Calculated properties

orthorhombic RuPd2Se2 (Ibam, #72) was studied in DFT-r2SCAN, where its mean Bader basin volume (Pd) equals 16.7 Å³, its mean Bader basin volume (Ru) equals 14.7 Å³ and its mean Bader basin volume (Se) equals 18.4 Å³.
Within r2SCAN+rVV10, C4H8Br4O2Sn (Pbcn) is found to have a mean Bader basin volume (Sn) of 13.7 Å³, a mean Bader basin volume (H) of 6.1 Å³, a mean Bader basin volume (C) of 7.3 Å³, a mean Bader basin volume (O) of 11.2 Å³ and a mean Bader basin volume (Br) of 38.6 Å³.
Within DFT-r2SCAN, monoclinic Nb4Bi5AgO18 (Cm, #8) is found to have a mean Bader basin volume (Ag) of 16.3 Å³, a mean Bader basin volume (Bi) of 18.5 Å³, a mean Bader basin volume (Nb) of 9.2 Å³ and a mean Bader basin volume (O) of 13.2 Å³.
monoclinic Zr3Hf2ScN6 (C2/m, #12) was studied in DFT-r2SCAN, where its mean Bader basin volume (Sc) equals 8.7 Å³, its mean Bader basin volume (Hf) equals 10.9 Å³, its mean Bader basin volume (Zr) equals 11.7 Å³ and its mean Bader basin volume (N) equals 12.6 Å³.
tetragonal Cu3RhHf2 (P4mm, #99) was studied in DFT-r2SCAN, where its mean Bader basin volume (Hf) equals 13.4 Å³, its mean Bader basin volume (Rh) equals 19.1 Å³ and its mean Bader basin volume (Cu) equals 15.1 Å³.
monoclinic C13H12N2O2 (Cc, #9) was studied in r2SCAN+rVV10, where its mean Bader basin volume (C) equals 10.1 Å³, its mean Bader basin volume (H) equals 6.2 Å³, its mean Bader basin volume (O) equals 18.4 Å³ and its mean Bader basin volume (N) equals 12.5 Å³.
CuSbS (Pmn21) was studied in DFT-r2SCAN, where its mean Bader basin volume (Cu) equals 12.6 Å³, its mean Bader basin volume (Sb) equals 24.6 Å³ and its mean Bader basin volume (S) equals 21.9 Å³.
Within DFT-r2SCAN, tetragonal Al2AgSc6 (P42/mnm, #136) is found to have a mean Bader basin volume (Sc) of 15.6 Å³, a mean Bader basin volume (Ag) of 28.6 Å³ and a mean Bader basin volume (Al) of 35.3 Å³.
CaYNi2Ge4 (Amm2) was studied in DFT-r2SCAN, where its mean Bader basin volume (Ca) equals 13.4 Å³, its mean Bader basin volume (Y) equals 15.8 Å³, its mean Bader basin volume (Ni) equals 15.0 Å³ and its mean Bader basin volume (Ge) equals 21.0 Å³.
Within r2SCAN+U, PbV(PO4)2 (C2/m) is found to have a mean Bader basin volume (Pb) of 21.7 Å³, a mean Bader basin volume (V) of 6.8 Å³, a mean Bader basin volume (P) of 2.8 Å³ and a mean Bader basin volume (O) of 14.9 Å³.
tetragonal Sn2AuNiLa (P4/nmm, #129) was studied in DFT-r2SCAN, where its mean Bader basin volume (La) equals 23.0 Å³, its mean Bader basin volume (Ni) equals 16.9 Å³, its mean Bader basin volume (Au) equals 24.4 Å³ and its mean Bader basin volume (Sn) equals 22.8 Å³.
triclinic ZnIBr2 (P1, #1) was studied in r2SCAN+rVV10, where its mean Bader basin volume (Zn) equals 13.8 Å³, its mean Bader basin volume (I) equals 44.4 Å³ and its mean Bader basin volume (Br) equals 36.4 Å³.
CaYZnAl (P4mm) was studied in DFT-r2SCAN, where its mean Bader basin volume (Ca) equals 15.2 Å³, its mean Bader basin volume (Y) equals 17.9 Å³, its mean Bader basin volume (Zn) equals 29.5 Å³ and its mean Bader basin volume (Al) equals 33.6 Å³.
Within DFT-r2SCAN, Rb2Co2NpS4 (C2/m) is found to have a mean Bader basin volume (Rb) of 27.2 Å³, a mean Bader basin volume (Co) of 13.0 Å³, a mean Bader basin volume (Np) of 19.9 Å³ and a mean Bader basin volume (S) of 28.6 Å³.
monoclinic Zn11YSi (C2/m, #12) was studied in DFT-r2SCAN, where its mean Bader basin volume (Y) equals 16.2 Å³, its mean Bader basin volume (Zn) equals 14.8 Å³ and its mean Bader basin volume (Si) equals 17.9 Å³.
orthorhombic ZnDyCsS3 (Cmcm, #63) was studied in r2SCAN+rVV10, where its mean Bader basin volume (Cs) equals 36.4 Å³, its mean Bader basin volume (Dy) equals 15.3 Å³, its mean Bader basin volume (Zn) equals 12.9 Å³ and its mean Bader basin volume (S) equals 31.7 Å³.
FrCeZnTe3 (Cmcm) was studied in r2SCAN+rVV10, where its mean Bader basin volume (Fr) equals 44.5 Å³, its mean Bader basin volume (Ce) equals 22.3 Å³, its mean Bader basin volume (Zn) equals 17.1 Å³ and its mean Bader basin volume (Te) equals 48.9 Å³.
triclinic C15H15N3O5 (P-1, #2) was studied in r2SCAN+rVV10, where its mean Bader basin volume (C) equals 8.8 Å³, its mean Bader basin volume (H) equals 5.2 Å³, its mean Bader basin volume (O) equals 17.0 Å³ and its mean Bader basin volume (N) equals 13.6 Å³.
Within DFT-r2SCAN, SrPtSn2 (Cmcm) is found to have a mean Bader basin volume (Sr) of 20.3 Å³, a mean Bader basin volume (Pt) of 28.4 Å³ and a mean Bader basin volume (Sn) of 28.2 Å³.
Within r2SCAN+rVV10, monoclinic Tl2RbBr4 (P2/m, #10) is found to have a mean Bader basin volume (Rb) of 29.0 Å³, a mean Bader basin volume (Tl) of 29.5 Å³ and a mean Bader basin volume (Br) of 40.6 Å³.
Within DFT-r2SCAN, cubic Ga16Ir7Sc6 (Fm-3m, #225) is found to have a mean Bader basin volume (Sc) of 11.8 Å³, a mean Bader basin volume (Ir) of 22.7 Å³ and a mean Bader basin volume (Ga) of 15.1 Å³.
rhombohedral MnNa3K3I8 (R-3m, #166) was studied in r2SCAN+U+rVV10, where its mean Bader basin volume (K) equals 22.5 Å³, its mean Bader basin volume (Na) equals 10.3 Å³, its mean Bader basin volume (Mn) equals 14.3 Å³ and its mean Bader basin volume (I) equals 55.3 Å³.
Within DFT-r2SCAN, hexagonal Ga2NiY6 (P-62m, #189) is found to have a mean Bader basin volume (Y) of 20.8 Å³, a mean Bader basin volume (Ni) of 33.1 Å³ and a mean Bader basin volume (Ga) of 37.4 Å³.
Within DFT-r2SCAN, hexagonal BeNpP (P63/mmc, #194) is found to have a mean Bader basin volume (Np) of 21.3 Å³, a mean Bader basin volume (Be) of 4.2 Å³ and a mean Bader basin volume (P) of 24.4 Å³.
Within DFT-r2SCAN, monoclinic CuIrRh4 (C2/m, #12) is found to have a mean Bader basin volume (Rh) of 13.8 Å³, a mean Bader basin volume (Ir) of 15.6 Å³ and a mean Bader basin volume (Cu) of 10.3 Å³.
tetragonal Sn3PtRh4La2 (P-4m2, #115) was studied in DFT-r2SCAN, where its mean Bader basin volume (La) equals 22.0 Å³, its mean Bader basin volume (Rh) equals 21.2 Å³, its mean Bader basin volume (Pt) equals 22.4 Å³ and its mean Bader basin volume (Sn) equals 20.1 Å³.
rhombohedral YCaTe2 (R-3m, #166) was studied in r2SCAN+rVV10, where its mean Bader basin volume (Ca) equals 14.5 Å³, its mean Bader basin volume (Y) equals 17.4 Å³ and its mean Bader basin volume (Te) equals 44.2 Å³.
monoclinic TlKTeSe4 (Cm, #8) was studied in r2SCAN+rVV10, where its mean Bader basin volume (K) equals 20.9 Å³, its mean Bader basin volume (Tl) equals 30.3 Å³, its mean Bader basin volume (Te) equals 32.2 Å³ and its mean Bader basin volume (Se) equals 30.5 Å³.
Within DFT-r2SCAN, Na2RuNbO6 (P21/c) is found to have a mean Bader basin volume (Na) of 7.9 Å³, a mean Bader basin volume (Ru) of 9.6 Å³, a mean Bader basin volume (Nb) of 8.9 Å³ and a mean Bader basin volume (O) of 13.1 Å³.
Within r2SCAN+rVV10, tetragonal MnKSb (P4/nmm, #129) is found to have a mean Bader basin volume (K) of 23.3 Å³, a mean Bader basin volume (Mn) of 16.8 Å³ and a mean Bader basin volume (Sb) of 46.7 Å³.
CeS2 (P21/c) was studied in DFT-r2SCAN, where its mean Bader basin volume (Ce) equals 19.3 Å³ and its mean Bader basin volume (S) equals 24.1 Å³.
monoclinic Na2FeSO4F3 (P21/m, #11) was studied in r2SCAN+U, where its mean Bader basin volume (Na) equals 8.7 Å³, its mean Bader basin volume (Fe) equals 7.2 Å³, its mean Bader basin volume (S) equals 3.5 Å³, its mean Bader basin volume (O) equals 15.8 Å³ and its mean Bader basin volume (F) equals 14.8 Å³.